Simulation summary

- Hf2ScPt2Ag3 in Amm2: rev-vdW-DF2 (remark: doubtful: it includes the strain energy of another functional's geometry) energy of mixing from Sc3Pt2Ag3 and Hf3Pt2Ag3 in the P-62m structure -5.557 meV/atom
- HfSc2Pt2Ag3 in Amm2: rev-vdW-DF2 (remark: doubtful: it includes the strain energy of another functional's geometry) energy of mixing from Sc3Pt2Ag3 and Hf3Pt2Ag3 in the P-62m structure -3.926 meV/atom